{"formula": "monoclinic lithium strontium niobium oxide LiSr2Nb5O10", "sg": "P2_1, #4", "xc": "r2SCAN", "total magnetic moment per atom [μB/atom]": 0.00}
{"formula": "hexagonal MgThSbN", "sg": "P6_3mc, #186", "xc": "r2SCAN", "total magnetic moment per atom [μB/atom]": 0.00}
{"formula": "monoclinic yttrium iridium germanide Y2IrGe2", "sg": "C2/m, #12", "xc": "r2SCAN", "total magnetic moment per atom [μB/atom]": 0.00}
{"formula": "tetragonal MgCs2I2Cl2", "sg": "I4/mmm, #139", "xc": "r2SCAN", "total magnetic moment per atom [μB/atom]": 0.00}